monoclinic KCuAu2S2 [P2/c, monoclinic]; DFT-r2SCAN; magnetic moment 0.0 μB/atom
rhombohedral Ge2Sb2Te5 [R-3m, rhombohedral]; r2SCAN+D4; density 6.25 g/cm³; energy above competing phases 16 meV/atom [lab value: Ge2Sb2Te5 (trigonal, P-3m1): density 6.441 g/cm³ (X-ray density)]
NiAs-type CuSn [P63/mmc, hexagonal]; DFT-r2SCAN; share of sunlight that a flat surface absorbs 20 %; plasmonic quality −ε1/ε2 at 633 nm 1.13; reflectance at 633 nm 81 %; share of daylight that a film 10 nm thick passes 16 %
ThP [Fm-3m]; isotropic Eliashberg theory in PBEsol; superconducting temperature by isotropic Eliashberg theory 0.0 K
monoclinic Sb2AsS2 [C2/m, monoclinic]; DFT-HSE06; computed band gap 0.5 eV
monoclinic Na2Sr2TeS4 [C2/m, monoclinic]; DFT-r2SCAN; magnetic moment 0.0 μB/atom
orthorhombic SrHgSn2O6 [Pmn21, orthorhombic], temperature: 300; Boltzmann equation in r2SCAN; mean lattice thermal conductivity in r2SCAN at 300 K 1.68 W/(m K)
rhombohedral ordered K0.5Na0.5Pb [R-3m, rhombohedral]; r2SCAN+rVV10; density 5.68 g/cm³; energy above competing phases 81 meV/atom; cohesive energy 2.28 eV/atom; states at Fermi level 0.15 per eV per atom